Formula, Symmetry, Functional, V_zz at the Zn nucleus [×10²¹ V/m²], EFG asymmetry parameter η at the Zn site, Absolute value of eQV_zz/h at the zinc nucleus [MHz], Highest nuclear quadrupole resonance frequency of zinc [MHz], V_zz at the Ga nucleus [×10²¹ V/m²], EFG asymmetry parameter η at the Ga site
monoclinic Cu₅Ga₂Zn₂, "C2/m, #12", r2SCAN meta-GGA, -3.20, 0.96, 9.45, 2.52, 7.11, 0.01